wurtzite zinc monoselenide (P63mc), starting prototype: wurtzite; Stillinger-Weber (force field); shear modulus (Hill average): 27.08 GPa; Young's modulus (Hill average): 71.02 GPa; elastic constant C11: 100.5 GPa; elastic constant C12: 45.30 GPa; elastic constant C13: 42.39 GPa; elastic constant C33: 103.2 GPa; vs measured: ZnSe (F-43m): shear modulus 29.1 GPa, Young's modulus 68.9 GPa (CVD material)